Calculated properties

Tl3PrY2Se6 in C2/m by r²SCAN+rVV10 => minimum Y–Se interatomic distance 2.87 angstrom, minimum Pr–Se interatomic distance 2.97 angstrom, minimum Tl–Se interatomic distance 3.25 angstrom
Rb3YTh2Te6 in C2/m by r²SCAN+rVV10 => minimum Y–Te interatomic distance 3.12 angstrom, minimum Th–Te interatomic distance 3.17 angstrom, minimum Rb–Te interatomic distance 3.58 angstrom
monoclinic TlCdVBr6 in C2, no. 5 by r²SCAN+U+rVV10 => minimum V–Br interatomic distance 2.54 angstrom, minimum Cd–Br interatomic distance 2.75 angstrom, minimum Tl–Br interatomic distance 3.23 angstrom
monoclinic Ir2GeSi in P2_1/c, no. 14 by r2SCAN => minimum Ir–Si interatomic distance 2.37 angstrom, minimum Ir–Ge interatomic distance 2.51 angstrom
monoclinic Y3Ir2Ge4 in C2/m, no. 12 by r2SCAN => NN Ge–Ge separation 2.45 angstrom, minimum Ir–Ge interatomic distance 2.49 angstrom, minimum Y–Ge interatomic distance 2.93 angstrom
pyrochlore-type Am2Zr2O7 by r2SCAN => minimum Zr–O interatomic distance 2.09 angstrom, minimum Am–O interatomic distance 2.31 angstrom
monoclinic Pb3Sn4S8 in C2/m, no. 12 by r²SCAN+rVV10 => minimum Sn–S interatomic distance 2.59 angstrom, minimum Pb–S interatomic distance 2.91 angstrom
orthorhombic TiCoNiIr in Pmmm, no. 47 by r2SCAN => minimum Co–Ir interatomic distance 2.60 angstrom, minimum Ti–Ni interatomic distance 2.60 angstrom
TlAtBr2 in R-3m by r²SCAN+rVV10 => minimum At–Br interatomic distance 2.79 angstrom, minimum Tl–Br interatomic distance 3.27 angstrom
Sc4NiPt2Zn in R-3m by r2SCAN => minimum Sc–Ni interatomic distance 2.75 angstrom, minimum Sc–Pt interatomic distance 2.78 angstrom, minimum Sc–Zn interatomic distance 2.85 angstrom
triclinic C26H31NO3 in P1, no. 1 by r²SCAN+rVV10 => minimum C–H interatomic distance 1.08 angstrom, minimum C–O interatomic distance 1.21 angstrom, minimum C–N interatomic distance 1.34 angstrom, NN C–C separation 1.39 angstrom
cubic BaAl3Ge3 in Pm-3n, no. 223 by r2SCAN => minimum Al–Ge interatomic distance 2.49 angstrom, minimum Ba–Al interatomic distance 3.94 angstrom
monoclinic Tl2Cd2TeO6 in C2/m, no. 12 by r2SCAN => minimum Te–O interatomic distance 1.95 angstrom, minimum Cd–O interatomic distance 2.31 angstrom, minimum Tl–O interatomic distance 2.75 angstrom
triclinic Zr6RuO in P-1, no. 2 by r2SCAN => minimum Zr–O interatomic distance 2.20 angstrom, minimum Zr–Ru interatomic distance 2.61 angstrom
GdCuOS in P4/nmm by r2SCAN => minimum Gd–O interatomic distance 2.26 angstrom, minimum Cu–S interatomic distance 2.39 angstrom
monoclinic LiTlSnS2 in C2/m, no. 12 by r²SCAN+rVV10 => minimum Li–S interatomic distance 2.37 angstrom, minimum Sn–S interatomic distance 2.55 angstrom, minimum Tl–S interatomic distance 3.11 angstrom